Within r2SCAN meta-GGA, tetragonal ordered ZrGe0.5Si0.5Te in P-4m2 is found to have a crystallographic density Dx of 6.33 g/cm3, a signed distance to the hull of all other phases (positive above) of 3 meV atom⁻¹, a cohesive energy per atom of 4.97 eV/atom and a N(EF) of 0.22 per eV per atom.